Simulation summary

Formula	Space group	System	Theory	Remark	Result
Pd3Pb	Pm-3m	r2SCAN structure	DFT-r2SCAN	-	ρ₀ × λ, isotropic constant electron mean free path 62.1 ×10⁻¹⁶ Ω m²
interstitially dissolved O at the [001] symmetric tilt Σ5 (310) boundary in CsCl-type IrAl	-	solute coverage of one atom per 0.85 nm²	DFT-PBEsol	not checked against measurements	free-surface minus interface segregation energy per solute atom (Rice-Wang, negative = embrittling), with the solute at its as-cleaved surface site -0.19 eV
a-HfO2/a-In3GaZn2O8 stack	-	Hf atom (bonded to 7 O at 2.05 to 2.37 Å; 1.4 Å into the amorphous HfO2 from the interface) in a stack	HSE06 ΔSCF	atoms' shifts narrowly missed their lab check; one small model of the interface; the frozen core made Hf's shifts 21% too large in test molecules	Hf 4f CLS vs. mean BE inside a-HfO2 0.22 eV
electron-induced loss of a singly charged fluorine cation from gas-phase HfFCl leaving neutral HfCl and 2 free electrons	-	-	CCSD(T)//ωB97X-D3(BJ)	not checked against measurements; spin-contaminated	thermodynamic threshold (T = 0 K) 24.12 eV